Calculated properties

Ti₂VO₂(PO₄)₂ [#14]; r2SCAN+U; EFG Vzz (Ti) -5.26 ×10²¹ V/m²; EFG asymmetry (Ti) 0.32; unsigned quadrupole coupling constant (QCC) of Ti 31.4 MHz; highest nuclear quadrupole resonance frequency of titanium 6.66 MHz; EFG Vzz (V) -1.59 ×10²¹ V/m²; EFG asymmetry (V) 0.48
CaYSn6 [P4/mmm]; DFT (r2SCAN); EFG Vzz (Ca) 0.42 ×10²¹ V/m²; EFG asymmetry (Ca) 0.00; unsigned quadrupole coupling constant (QCC) of Ca 0.416 MHz; highest nuclear quadrupole resonance frequency of calcium 0.089 MHz; EFG Vzz (Y) -0.85 ×10²¹ V/m²; EFG asymmetry (Y) 0.00